Computed values

crystal, system, functional, remark, result
gaseous VCl3(NHMe)⁻, "triplet, anion of: trichloro(methylamido)vanadium", r2SCAN-D4//ωB97X-D3(BJ), "the singlet is spin-contaminated, so the true gap is probably about twice this", electronic energy of the singlet relative to the triplet 0.61 eV
gaseous IrF6⁻, "triplet, anion of: iridium hexafluoride", r2SCAN-D4//ωB97X-D3(BJ), "the singlet is spin-contaminated, so the true gap is probably about twice this", electronic energy of the singlet relative to the triplet 0.25 eV
gaseous TiClBr2⁻, "triplet, anion of: dibromochlorotitanium", PBE0-D3(BJ)//ωB97X-D3(BJ), "the singlet is spin-contaminated, so the true gap is probably about twice this", electronic energy of the singlet relative to the triplet 0.32 eV
gaseous Ru(CO)(N2), name: carbonyl(dinitrogen)ruthenium, r2SCAN-D4//ωB97X-D3(BJ), "the singlet is spin-contaminated, so the true gap is probably about twice this", electronic energy of the singlet relative to the triplet 0.37 eV
gaseous ReBr4⁺, "triplet, cation of: rhenium tetrabromide", PBE0-D3(BJ)//ωB97X-D3(BJ), "the singlet is spin-contaminated, so the true gap is probably about twice this", electronic energy of the singlet relative to the triplet 0.27 eV
gaseous RuMeF2⁻, "triplet, anion of: difluoro(methyl)ruthenium", PBE0-D3(BJ)//ωB97X-D3(BJ), "the singlet is spin-contaminated, so the true gap is probably about twice this", electronic energy of the singlet relative to the triplet 0.40 eV
gaseous NbOBr2⁻, "triplet, anion of: dibromooxoniobium", r2SCAN-D4//ωB97X-D3(BJ), "the singlet is spin-contaminated, so the true gap may differ much", electronic energy of the singlet relative to the triplet 0.12 eV
gaseous NiCl2(NH3), name: amminedichloronickel, B2GP-PLYP-D3(BJ)//ωB97X-D3(BJ), "the singlet is spin-contaminated, so the true gap may differ much", electronic energy of the singlet relative to the triplet 0.57 eV
gaseous Se(SH)⁺, "triplet, cation of: (sulfanyl)selenium", r2SCAN-D4//ωB97X-D3(BJ), "the singlet is spin-contaminated, so the true gap may differ much; a ground state's spin is unsure", electronic energy of the singlet relative to the triplet 0.04 eV
gaseous NiI(NH2), name: amidoiodonickel, PBE0-D3(BJ)//ωB97X-D3(BJ), "the singlet is spin-contaminated, so the true gap is probably about twice this", electronic energy of the singlet relative to the triplet 0.48 eV
gaseous TaF2⁻, "triplet, anion of: tantalum difluoride", PBE0-D3(BJ)//ωB97X-D3(BJ), "the singlet is spin-contaminated, so the true gap is probably about twice this; a ground state's spin is unsure", electronic energy of the singlet relative to the triplet 0.21 eV
gaseous NiH(acac), name: (acetylacetonato)hydridonickel, B2GP-PLYP-D3(BJ)//ωB97X-D3(BJ), "the singlet is spin-contaminated, so the true gap may differ much", electronic energy of the singlet relative to the triplet 0.45 eV
gaseous MoCl3(NCMe)⁺, "triplet, cation of: (acetonitrile)trichloromolybdenum", r2SCAN-D4//ωB97X-D3(BJ), "the singlet is spin-contaminated, so the true gap is probably about twice this", electronic energy of the singlet relative to the triplet 0.35 eV
gaseous TeBr⁺, "triplet, cation of: tellurium monobromide", PBE0-D3(BJ)//ωB97X-D3(BJ), "the singlet is spin-contaminated, so the true gap is probably about twice this", electronic energy of the singlet relative to the triplet 0.29 eV
gaseous IrH2⁺, "triplet, cation of: iridium dihydride", B2GP-PLYP-D3(BJ)//ωB97X-D3(BJ), "the singlet is spin-contaminated, so the true gap is probably about twice this", electronic energy of the singlet relative to the triplet 0.30 eV
gaseous OsH2, name: osmium dihydride, PBE0-D3(BJ)//ωB97X-D3(BJ), "the singlet is spin-contaminated, so the true gap is probably about twice this", electronic energy of the singlet relative to the triplet 0.36 eV
gaseous OsS2, name: osmium disulfide, B2GP-PLYP-D3(BJ)//ωB97X-D3(BJ), "the singlet is spin-contaminated, so the true gap is probably about twice this", electronic energy of the singlet relative to the triplet 0.21 eV
gaseous TaFCl⁺, "triplet, cation of: chlorofluorotantalum", ωB97M-V//ωB97X-D3(BJ), "the singlet is spin-contaminated, so the true gap is probably about twice this", electronic energy of the singlet relative to the triplet 0.16 eV
gaseous TiF2Cl⁻, "triplet, anion of: chlorodifluorotitanium", B2GP-PLYP-D3(BJ)//ωB97X-D3(BJ), "the singlet is spin-contaminated, so the true gap may differ much; a ground state's spin is unsure", electronic energy of the singlet relative to the triplet 0.21 eV
gaseous Ru(acac)3⁺, "triplet, cation of: tris(acetylacetonato)ruthenium", ωB97M-V//ωB97X-D3(BJ), "the singlet is spin-contaminated, so the true gap is probably about twice this", electronic energy of the singlet relative to the triplet 0.28 eV
gaseous Nb(NtBu)Cl2⁻, "triplet, anion of: (tert-butylimido)dichloroniobium", ωB97M-V//ωB97X-D3(BJ), "the singlet is spin-contaminated, so the true gap may differ much; a ground state's spin is unsure", electronic energy of the singlet relative to the triplet 0.09 eV
gaseous IrClBr2, name: dibromochloroiridium, B2GP-PLYP-D3(BJ)//ωB97X-D3(BJ), -, electronic energy of the singlet relative to the triplet 0.18 eV; electronic energy of the quintet relative to the triplet 0.44 eV
gaseous Rh(MeCp)2⁻, "triplet, anion of: bis(methylcyclopentadienyl)rhodium", PBE0-D3(BJ)//ωB97X-D3(BJ), a ground state's spin is unsure, electronic energy of the singlet relative to the triplet 0.06 eV
gaseous IrF6⁺, "triplet, cation of: iridium hexafluoride", PBE0-D3(BJ)//ωB97X-D3(BJ), "the singlet is spin-contaminated, so the true gap is probably about twice this", electronic energy of the singlet relative to the triplet 0.23 eV